crystal; symmetry; system; lab value; functional; remark; CBM effective mass [m0]
cesium rubidium zinc hydride (CsRbZnH4); Cmcm; -; -; DFT (r2SCAN); -; 0.39
Br2CsF4Rb; R-3m; -; -; DFT (LDA); doubtful: it relaxed to a cell whose proportions differ from the given one's by over 8%; 1.36
AgHgIS; Pmma; +1.6% biaxial strain in the (001) plane; -; DFT (PBEsol); doubtful: it relaxed to a cell whose proportions differ from the given one's by over 8%; 0.28
monoclinic benzene (C6H6); -; +3% biaxial strain in the (001) plane, other dimensions held; -; PBEsol+D3(BJ); -; 1.67
Ga2S2Te; I41md; -0.5% uniaxial strain along [100]; -; hybrid DFT (HSE06); doubtful: the cell may not be fully relaxed; 0.42
GeSi13; Cm; -; -; DFT (PBEsol); doubtful; 0.26
15R-CSi; R3m; +0.8% uniaxial strain along [1-100]; unstrained CSi (15R, R3m): electron mass 1 m_e; mBJ; -; 0.39
Ga3Al3Sb2PAs3; Cm; -3% uniaxial strain along [100]; -; SCAN; -; 0.22